Within r2SCAN+rVV10, the reaction Ru(tmm)(CO)3 → C7H5O3Ru* + H* (by C-H scission; Ru(tmm)(CO)3 = tricarbonyl(trimethylenemethane)ruthenium) at a full inhibitor layer of aniline (bound by aniline → aniline*; 1.3 per nm²), less one molecule per cell, on bare Ir(111) (1.59 nm² cell) is found to have a transition-state Bader charge of the reacting Ir atom of 0.06 e, a transition-state Bader charge of the reacting C atom of -0.24 e and a transition-state Bader charge of the reacting H atom of 0.02 e.